DFT results

We ran r2SCAN+rVV10 on aniline adsorbed on chlorinated m-HfO2(-111) (2.3 terminal Cl/nm², 6.9 bridging Cl/nm²) (1.31 nm² cell) (remark: not checked against measurements; includes the strain of a crowded layer) and found that its E_ads of the molecule (negative = bound) is -0.66 eV.